Simulation summary

compound & system & functional & remark & core-level Si 2p3/2 binding energy (from the vacuum level of the adsorbate-free surface, calibrated to one measured line) [eV] & core-level Si 2p3/2 binding-energy shift (relative to the substrate's own line) [eV] & initial-state part of the Si 2p3/2 shift (relative to the substrate's own line) [eV] & final-state (screening) part of the Si 2p3/2 shift (relative to the substrate's own line) [eV] \\
\hline
dimerized Si(100) (2×1) fully covered by OH/H pairs, one per dimer, with the OH groups in line along one side of the row & surface Si atom (bonded to H and 2 Si, and to Sn of the adsorbate; 1.5 Å below the adsorbate-free surface's top heavy atom) beside reacted Sn(NMe2)4 (split into C6H19N3Sn (with H from the slab, on Si) and C2H6N (on Si)), θ = 0.85 nm⁻² & r2SCAN ΔSCF on r2SCAN+rVV10 geometries & its lab check passed, but had no case like this; other products may be lower & 104.32 & 0.75 & 0.62 & 0.13 \\